Simulation summary

Crystal & Symmetry & Case & Method & Remark & Result \\
\hline
AlNiPt2 & P4/mmm & - & HSE06 & - & average DOS within approximately ±0.4 eV of the Fermi level 0.278 states/eV per atom; degree of spin polarisation around E_F -42.07 %; max. atomic spin moment m_s 1.077 Bohr magnetons \\
HfV3S3Se5 & P3m1 & same cell size and shape as HfSn3S3Se5 & rVV10 & - & average DOS within approximately ±0.4 eV of the Fermi level 0.835 states/eV per atom; degree of spin polarisation around E_F 78.14 %; max. atomic spin moment m_s 1.413 Bohr magnetons \\
ZrWN2 & P-6 & - & TPSS & - & average DOS within approximately ±0.4 eV of the Fermi level 0.175 states/eV per atom \\
cobalt distannide (CoSn2) & I4/mcm & - & r²SCAN & - & average DOS within approximately ±0.4 eV of the Fermi level 0.509 states/eV per atom \\
Ti3Sn & Cmcm & - & HISS & - & average DOS within approximately ±0.4 eV of the Fermi level 0.619 states/eV per atom \\
TiSe2 & Pbcn & -2.4% biaxial strain in the (001) plane & rMS-RPBEl & doubtful & average DOS within approximately ±0.4 eV of the Fermi level 0.386 states/eV per atom \\
NbCrMo & Imma & - & LDA & - & average DOS within approximately ±0.4 eV of the Fermi level 1.143 states/eV per atom; energy relative to the composition-weighted average of NbCr2 and NbMo2 in their Fd-3m forms 32.10 meV per atom \\
PtSi2 & Fm-3m & - & AM05 & - & average DOS within approximately ±0.4 eV of the Fermi level 0.306 states/eV per atom \\
Ti6FeRuRh4 & I4/mmm & - & GGA-PBEsol & - & average DOS within approximately ±0.4 eV of the Fermi level 0.939 states/eV per atom; arithmetic mean of the Voigt and Reuss shear moduli 69.71 GPa; isotropic Young's modulus in the Voigt–Reuss–Hill (VRH) scheme 188.5 GPa; highest Γ-point phonon frequency of the simulation cell 300.5 cm⁻¹; energy relative to the composition-weighted average of Ti3FeRh2 and Ti3RuRh2 in their P4/mmm forms 4.244 meV per atom; Poisson's ratio from the Hill-averaged bulk and shear moduli 0.352 \\
InAl3B2As6 & P3m1 & same cell size and shape as InAl3B2P6 & LDA & - & average DOS within approximately ±0.4 eV of the Fermi level 0.080 states/eV per atom \\
Sr3TiAl2O9 & P-3m1 & -1% equibiaxial strain in (0001) & r²SCAN & - & average DOS within approximately ±0.4 eV of the Fermi level 0.541 states/eV per atom; E_strain 2.522 meV per atom; mean in-plane stress (negative in compression) -3.696 GPa \\
Ca4Zn & I4/mmm & - & BLYP & - & average DOS within approximately ±0.4 eV of the Fermi level 1.070 states/eV per atom \\
SiPt & Pm-3m & - & BLYP & - & average DOS within approximately ±0.4 eV of the Fermi level 0.470 states/eV per atom \\
Sc4HfTiIr6 & C2/m & +1% equibiaxial strain in (100) & GGA-PBEsol & - & average DOS within approximately ±0.4 eV of the Fermi level 0.476 states/eV per atom; E_strain 3.211 meV per atom; mean in-plane stress (negative in compression) 3.159 GPa \\
Ta5Pt & P2/m & - & SG4 & - & average DOS within approximately ±0.4 eV of the Fermi level 0.827 states/eV per atom \\
Ge3Sn11 & R3m & - & r²SCAN & - & average DOS within approximately ±0.4 eV of the Fermi level 0.085 states/eV per atom \\
ZrSe & Pnma & same cell size and shape as TiSe & GGA-PBEsol & - & average DOS within approximately ±0.4 eV of the Fermi level 0.365 states/eV per atom \\
Y4HfZrN6 & C2/m & - & SCAN+rVV10 & - & average DOS within approximately ±0.4 eV of the Fermi level 0.184 states/eV per atom \\
VMo3 & Immm & - & PBEsol+SOC & - & average DOS within approximately ±0.4 eV of the Fermi level 0.567 states/eV per atom \\
SnCSi6 & Pmm2 & - & HSE06 & - & average DOS within approximately ±0.4 eV of the Fermi level 0.073 states/eV per atom; arithmetic mean of the Voigt and Reuss shear moduli 65.76 GPa; isotropic Young's modulus in the Voigt–Reuss–Hill (VRH) scheme 161.0 GPa; highest Γ-point phonon frequency of the simulation cell 670.6 cm⁻¹; energy relative to the composition-weighted average of SnSi3 and CSi3 in their Pmmn forms 151.8 meV per atom; Poisson's ratio from the Hill-averaged bulk and shear moduli 0.224 \\
CsTaF3 & Pm-3m & - & HSE06 & doubtful: a missing or small moment may come from starting with too little spin, or none & average DOS within approximately ±0.4 eV of the Fermi level 0.767 states/eV per atom \\
Ti4VMo3C4 & R3m & - & vdW-DF-cx & - & average DOS within approximately ±0.4 eV of the Fermi level 0.836 states/eV per atom \\
Au6TeSe6 & R-3m & - & TASK & - & average DOS within approximately ±0.4 eV of the Fermi level 0.386 states/eV per atom \\
Sc6AlGaSi4 & C2/m & +1.6% equibiaxial strain in (001) & r²SCAN+SOC & - & average DOS within approximately ±0.4 eV of the Fermi level 0.521 states/eV per atom; E_strain 7.241 meV per atom; mean in-plane stress (negative in compression) 3.715 GPa \\
Ta4ZrNb & P2/m & - & SG4 & - & average DOS within approximately ±0.4 eV of the Fermi level 1.392 states/eV per atom \\
Hg6S5Se & C2/m & - & r²SCAN & - & average DOS within approximately ±0.4 eV of the Fermi level 0.381 states/eV per atom \\
CoPt5Ni2 & I4/mmm & - & N12 & - & average DOS within approximately ±0.4 eV of the Fermi level 1.396 states/eV per atom; degree of spin polarisation around E_F -44.12 %; max. atomic spin moment m_s 1.912 Bohr magnetons; energy relative to the composition-weighted average of Co3Ni and Pt3Ni in their Pm-3m forms -4.616 meV per atom \\
Pt2PdSn & Pmmm & same cell size and shape as Pt2PdAl & r²SCAN+SOC & - & average DOS within approximately ±0.4 eV of the Fermi level 0.288 states/eV per atom \\
Ta10CoRh & I4/mmm & - & GGA-PBEsol & - & average DOS within approximately ±0.4 eV of the Fermi level 0.904 states/eV per atom; arithmetic mean of the Voigt and Reuss shear moduli 56.75 GPa; isotropic Young's modulus in the Voigt–Reuss–Hill (VRH) scheme 156.8 GPa; highest Γ-point phonon frequency of the simulation cell 189.9 cm⁻¹; energy relative to the composition-weighted average of Ta5Rh and Ta5Co in their P4/mmm forms 5.432 meV per atom; Poisson's ratio from the Hill-averaged bulk and shear moduli 0.381 \\
Ta3TiSi8 & C222 & - & GGA-PBEsol & - & average DOS within approximately ±0.4 eV of the Fermi level 0.314 states/eV per atom; highest Γ-point phonon frequency of the simulation cell 423.6 cm⁻¹; energy relative to the composition-weighted average of TiSi2 and TaSi2 in their Fddd forms -10.39 meV per atom \\
Nb11Os & Immm & - & HSE06 & - & average DOS within approximately ±0.4 eV of the Fermi level 0.894 states/eV per atom \\
NiPt3Cu8 & P-3m1 & - & BEEF-vdW & - & average DOS within approximately ±0.4 eV of the Fermi level 0.462 states/eV per atom \\